Computed values

## amorphous InGaZnO4, Ga atom (bonded to 5 O; to 6 O without the defect; 3.49 Å from the defect) at interstitial H (charge -1; as a hydroxyl; nearest metals Ga at 2.5 Å, In at 2.7 Å, In at 2.9 Å, In at 2.9 Å and Zn at 3.0 Å)
r²SCAN results
remark: not checked against measurements; a learned potential made the glass; it may ionize in a larger cell; metals trap two of the electrons, and in HSE06 such forms are almost never as stable as charge +1; includes a lasting rearrangement of the glass; without the cell's charged background, about 0.2 eV higher per unit of positive charge; with the core hole its sign may differ
initial-state Ga 1s core-level binding energy shift relative to the Ga average in the defect-free film: 0.01 eV
Ga 1s binding energy shift in the initial-state approximation, relative to the same atom without the defect: 0.28 eV